Simulation summary

* Bi1 F6 Ga1 (space group R$\bar{3}$, No. 148), biaxial ε$_{∥}$ = -0.5%, (11$\bar{2}$0) plane: GGA-PBEsol volume 15.1 Å³ per atom